When orthorhombic ScNi2Pt2Au in Imm2 (+2.4% equibiaxial strain in (001), other strain components zero) is calculated with HSE06, the calculated band-gap energy is 0.00 eV. We ran HSEsol on cubic SrCa3Po4 in Pm-3m (biaxial ε_∥ = +1%, (110) plane) and found that its calculated minimum direct energy gap is 2.067 eV and its median ħω of optical transitions is 5.011 eV. We ran HSE06 on HfAg3 in P4/nmm and found that its DOS within ~0.2 eV of E_F is 0.310 states/eV per atom. When Co6PtPd in Fm-3m is calculated with AM05, the DOS within ~0.2 eV of E_F is 1.161 states/eV per atom, the spin polarisation in the vicinity of the Fermi level is -73.62 % and the highest spin moment of any atom is 1.672 μB. We ran r2SCAN on Ba2InP2 in Cmc21 and found that its distance from phosphorus to the furthest atom in its first coordination sphere is 2.658 Å. We ran MS1 on orthorhombic SrAuSi2 in Cmcm (remark: doubtful: it includes the strain energy of another functional's geometry) and found that its enthalpy of formation is -0.41 eV atom⁻¹. When Pd4Pt4Si3Ge in I4mm is calculated with r2SCAN, the average volume per atom is 15.3 Å³/atom. We ran r2SCAN on rhombohedral YPd4Cu2Cd in R-3m and found that its enthalpy of formation is -0.44 eV atom⁻¹.